Simulation summary

GGA-PBEsol gives Ba₃CrN₃ [No. 176] (at the r2SCAN equilibrium geometry) (remark: the structure isn't fully relaxed) a ⟨v_F⟩ of 2.98 ×10⁵ m/s.
r2SCAN with spin–orbit coupling predicts that fluorite-type AuIn₂ (at the r2SCAN equilibrium geometry) has a ⟨v_F⟩ of 12.2 ×10⁵ m/s.
HSE predicts that LaCu₂ [No. 191] (at the r2SCAN equilibrium geometry) has a ⟨v_F⟩ of 7.30 ×10⁵ m/s.
r2SCAN with spin–orbit coupling gives L12 TiPt₃ (at the r2SCAN equilibrium geometry) a ⟨v_F⟩ of 4.10 ×10⁵ m/s.
LAK gives tin triphosphide [No. 166] (at the r2SCAN equilibrium geometry) a ⟨v_F⟩ of 7.78 ×10⁵ m/s.
r²SCAN gives C14 Laves phase KPb₂ (at the r2SCAN equilibrium geometry) a ⟨v_F⟩ of 8.37 ×10⁵ m/s.
LAK predicts that HgTaS2 [R-3m] (r2SCAN structure) (remark: without dispersion, so weakly bound layers or chains may lie too far apart; the lattice has imaginary phonons at 295 K in one or more functionals) has a ⟨v_F⟩ of 6.05 ×10⁵ m/s.
HSE predicts that 1T-cobalt ditelluride (at the r2SCAN equilibrium geometry) (remark: without dispersion, so weakly bound layers or chains may lie too far apart) has a ⟨v_F⟩ of 8.62 ×10⁵ m/s.
HSE gives Sc₂Ir [No. 227] (at the r2SCAN equilibrium geometry) a ⟨v_F⟩ of 1.43 ×10⁵ m/s.
GGA-PBEsol gives Zr₅Sn₃Se [No. 193] (at the r2SCAN equilibrium geometry) a ⟨v_F⟩ of 3.57 ×10⁵ m/s.
GGA-PBEsol gives Y₂Ru₃Ge₅ [No. 72] (geometry optimized at the r²SCAN level, axis convention c < a < b) a ⟨v_F⟩ of 3.35 ×10⁵ m/s.
r²SCAN predicts that Pd₅HgP [No. 123] (at the r2SCAN equilibrium geometry) has a ⟨v_F⟩ of 6.62 ×10⁵ m/s.